Relaxed structures from a DFT study of gaseous MnCp(CO)(N2); name: carbonyl(cyclopentadienyl)(dinitrogen)manganese

They can include metastable forms and fragments. An ion may have rearranged or come apart. Learned potentials proposed many of the starting structures.

The neutral form of MnCp(CO)(N2) (6 C, 5 H, 1 Mn, 2 N and 1 O atoms, triplet), relaxed in ωB97X-D3(BJ):
15
pbc="F F F"
Mn -0.769 -0.169 -0.16
C 0.6 1.019 0.991
C 0.874 -0.34 1.29
C 1.253 -0.992 0.081
C 1.272 -0.02 -0.961
C 0.849 1.219 -0.416
H 0.3 1.79 1.699
H 0.771 -0.817 2.265
H 1.518 -2.045 -0.022
H 1.525 -0.21 -2.005
H 0.768 2.166 -0.947
C -2.111 1.04 -0.222
O -2.89 1.888 -0.238
N -1.722 -1.793 -0.565
N -2.236 -2.736 -0.792

The cation of MnCp(CO)(N2) (6 C, 5 H, 1 Mn, 2 N and 1 O atoms, charge +1, sextet), relaxed in ωB97X-D3(BJ):
15
pbc="F F F"
Mn -0.785 0.054 -0.107
C 0.891 1.073 1.064
C 0.968 -0.335 1.299
C 1.262 -0.973 0.059
C 1.338 0.033 -0.947
C 1.118 1.3 -0.323
H 0.719 1.84 1.821
H 0.874 -0.827 2.268
H 1.421 -2.042 -0.09
H 1.577 -0.128 -2
H 1.15 2.272 -0.818
C -2.791 1.093 -0.183
O -3.742 1.682 -0.197
N -1.831 -2.024 -0.776
N -2.167 -3.019 -1.069

The anion of MnCp(CO)(N2) (6 C, 5 H, 1 Mn, 2 N and 1 O atoms, charge -1, doublet), relaxed in ωB97X-D3(BJ):
15
pbc="F F F"
Mn -0.773 -0.106 -0.156
C 0.665 1.022 0.999
C 0.902 -0.35 1.298
C 1.261 -1.007 0.087
C 1.307 -0.038 -0.955
C 0.918 1.217 -0.404
H 0.378 1.798 1.708
H 0.779 -0.829 2.27
H 1.463 -2.074 -0.024
H 1.548 -0.238 -2
H 0.856 2.166 -0.937
C -2.192 0.942 -0.253
O -3.125 1.664 -0.311
N -1.718 -1.606 -0.544
N -2.269 -2.561 -0.781

The neutral form of Mn(CO)(N2) (1 C, 1 Mn, 2 N and 1 O atoms, quartet), relaxed in ωB97X-D3(BJ):
5
pbc="F F F"
Mn -0.024 0.007 0.013
C -1.536 0.465 0.912
O -2.496 0.755 1.485
N 1.568 -0.475 -0.932
N 2.487 -0.752 -1.478

The cation of Mn(CO)(N2) (1 C, 1 Mn, 2 N and 1 O atoms, charge +1, quintet), relaxed in ωB97X-D3(BJ):
5
pbc="F F F"
Mn -0.023 0.005 0.012
C -1.691 0.447 1.019
O -2.627 0.696 1.585
N 1.715 -0.454 -1.033
N 2.626 -0.695 -1.583

The anion of Mn(CO)(N2) (1 C, 1 Mn, 2 N and 1 O atoms, charge -1, triplet), relaxed in ωB97X-D3(BJ):
5
pbc="F F F"
Mn 0.008 -0.002 -0.005
C -1.601 0.386 0.919
O -2.599 0.626 1.493
N 1.608 -0.387 -0.923
N 2.585 -0.623 -1.485

The neutral form of MnCp(N2) (5 C, 5 H, 1 Mn and 2 N atoms, quintet), relaxed in ωB97X-D3(BJ):
13
pbc="F F F"
Mn -0.275 1.172 -0.086
C -0.797 -0.775 -1.082
C -1.11 -0.93 0.302
C 0.108 -0.889 1.039
C 1.173 -0.703 0.12
C 0.62 -0.63 -1.19
H -1.504 -0.817 -1.911
H -2.106 -1.09 0.718
H 0.205 -0.983 2.121
H 2.231 -0.627 0.373
H 1.182 -0.522 -2.119
N 0.045 2.887 0.642
N 0.229 3.907 1.071

The cation of MnCp(N2) (5 C, 5 H, 1 Mn and 2 N atoms, charge +1, sextet), relaxed in ωB97X-D3(BJ):
13
pbc="F F F"
Mn 0.113 1.048 -0.137
C 1 -0.883 0.635
C -0.242 -0.659 1.301
C -1.279 -0.673 0.32
C -0.677 -0.906 -0.954
C 0.732 -1.035 -0.759
H 1.979 -0.955 1.111
H -0.38 -0.533 2.377
H -2.346 -0.556 0.512
H -1.204 -1.001 -1.904
H 1.469 -1.247 -1.534
N 0.356 3.163 -0.414
N 0.479 4.237 -0.554

The anion of MnCp(N2) (5 C, 5 H, 1 Mn and 2 N atoms, charge -1, sextet), relaxed in ωB97X-D3(BJ):
13
pbc="F F F"
Mn -1.482 -0.074 -2.36
C -0.585 -1.101 0.042
C 0.592 -0.839 -0.709
C 0.726 0.57 -0.838
C -0.37 1.179 -0.169
C -1.179 0.146 0.376
H -0.972 -2.087 0.307
H 1.27 -1.589 -1.123
H 1.526 1.093 -1.368
H -0.561 2.252 -0.095
H -2.102 0.286 0.943
N 1.128 -0.057 2.788
N 2.009 0.221 2.206
